First-principles data

Task: estimate the ωB97X-D3(BJ) result for the transition state of the gas-phase insertion TaH3Cp2 + SiHCl → TaH2(SiH2Cl)Cp2 (singlet path).
Answer: bond-breaking Ta···H distance 1.86 Å, MBO of the breaking Ta–H bond 0.45, bond-forming Ta···Si distance 2.90 Å, MBO of the forming Ta–Si bond 0.61, bond-forming Si···H distance 1.65 Å and MBO of the forming Si–H bond 0.48